First-principles data

Compound & System & Functional & Remark & net areal density of Mo atoms added per cycle at 100 °C [atoms/nm²] & net areal density of Mo atoms added per cycle at 400 °C [atoms/nm²] \\
\hline
thermal atomic layer deposition of Mo on Mo(110) from Mo(CH$_{2}$CHCHCH$_{2}$)$_{3}$ and H$_{2}$O, with Mo(CH$_{2}$CHCHCH$_{2}$)$_{3}$ dosed first & doses: 10 Pa for 2 s then 100 Pa for 10 s, with 5 s purges & a mean-field microkinetic model on RPBE//rev-vdW-DF2 (worse than guessing on published processes) & this model missed its lab check; the precursor already loosens a ligand as it lands; the model has no sink for the precursor's carbon, so any that stays limits growth; saturation is unsure, as dense layers rebuild the surface; no growth of Mo, with solid Mo2C favoured; that may be false, as this functional puts deposition too far uphill & 0.00 & 0.074 \\